First-principles data

According to r²SCAN, hexagonal Mg2Co12P7 (space group P-6, no. 174) has an average Bader volume of Mg of 5.3 Å³, an average Bader volume of Co of 10.4 Å³ and an average Bader volume of P of 14.3 Å³.